LaCu2SnSb, thin (110)-oriented layer, about 9 Å thick ({100} on the underlying tetragonal axes), with Au for the outermost Cu / optPBE-vdW / work function 4.11 eV
Y5AuTe4 [I4/m, #87], (001) facet, 6.1 Å film / r²SCAN+SOC / work function 3.26 eV